Computed values

Formula; Symmetry; Functional; Result
K2HgTiO4; C2; HSE06; "calculated minimum vertical gap between the valence and conduction bands 4.65 eV; calculated band gap in the presence of spin-orbit coupling 3.81 eV; calculated smallest direct gap including spin–orbit coupling (SOC) 4.63 eV"
C4H4Li2O6; Cc; r2SCAN+rVV10; "pressure coefficient of the band gap dE_g/dP -87.7 meV/GPa; calculated V(dE_g/dV) 2.56 eV; calculated change in the smallest direct energy gap per unit volumetric strain 1.72 eV; B 29.2 GPa"
Ba2Mg3AgSn4; P-4m2; r2SCAN; "reflectivity at 450 nm 53 %; reflectivity at 550 nm 46 %; reflectivity at 633 nm 40 %; reflectivity at 650 nm 40 %"
C8H14Cl4O5Sn2; P-1; r2SCAN+rVV10; "average QTAIM atomic volume of Sn 13.4 Å³; average QTAIM atomic volume of H 7.0 Å³; average QTAIM atomic volume of C 9.3 Å³; average QTAIM atomic volume of O 15.4 Å³; average QTAIM atomic volume of Cl 30.0 Å³"
Tl2MnCr2Te6; C2/m; r2SCAN+rVV10; "per-atom electron population of the occupied Tl(6s) states 1.8; centroid of the occupied Tl 6s PDOS (E_F = 0) -5.36 eV; per-atom electron population of the occupied Tl(6p) states 1.2; per-atom electron population of the occupied Mn(3d) states 5.5; centroid of the occupied Mn 3d PDOS (E_F = 0) -3.51 eV; per-atom electron population of the occupied Cr(3d) states 4.8"
NH4W(N2H5)S4; Pnma; r2SCAN+rVV10; "average partial charge on tungsten by Bader partitioning 1.81 e; average partial charge on nitrogen by Bader partitioning -0.90 e; average partial charge on hydrogen by Bader partitioning 0.47 e; average partial charge on sulfur by Bader partitioning -0.84 e"
RbBaYCl6; P-31c; r2SCAN+rVV10; "per-atom electron population of the occupied Rb(4p) states 6.0; occupied Rb 4p band center relative to the valence band maximum -8.15 eV; per-atom electron population of the occupied Ba(5p) states 6.0; occupied Ba 5p band center relative to the valence band maximum -10.34 eV; per-atom electron population of the occupied Y(4d) states 1.6; per-atom electron population of the occupied Cl(3p) states 5.6"
Ta2Ru5AlB2; P4/mbm; r2SCAN; V/N 12.7 A^3/atom
SrPd3Zn2; P6/mmm; r2SCAN; ρλ product along the least favorable axis 27.3 ×10⁻¹⁶ Ω m²
Mg3Cu2AgIn3; P-62m; r2SCAN; "3d-projected local density of states at the Fermi level per eV per copper atom 0.082; 4d-projected local density of states at the Fermi level per eV per silver atom 0.030; 5s-projected local density of states at the Fermi level per eV per indium atom 0.11; 5p-projected local density of states at the Fermi level per eV per indium atom 0.43"
Li2Cu3(SeO3)2(SeO4)2; C2/c; r2SCAN; valence-band separation E_v1 − E_v2 within the VBM spin channel 0.01 eV
NiPdGa; P4/nmm; r2SCAN; V/N 13.4 A^3/atom
BaAmO3; C2/c; r2SCAN; V/N 16.7 A^3/atom
TlPu2Cl6; C2/m; r2SCAN+U; "occupied Pu 5f band center relative to the valence band maximum -1.34 eV; per-atom electron population of the occupied Cl(3p) states 5.4; occupied Cl 3p band center relative to the valence band maximum -5.13 eV"
Cs2MnAuBr6; I4/mmm; r2SCAN+U+rVV10; "m_h* (ab plane) 0.55 mₑ; effective hole mass along the crystallographic c axis 1.8 mₑ"
GaCrAsO6; P42nm; r2SCAN+U; "average partial charge on gallium by Bader partitioning 2.07 e; average partial charge on chromium by Bader partitioning 2.12 e; average partial charge on arsenic by Bader partitioning 2.91 e; average partial charge on oxygen by Bader partitioning -1.18 e"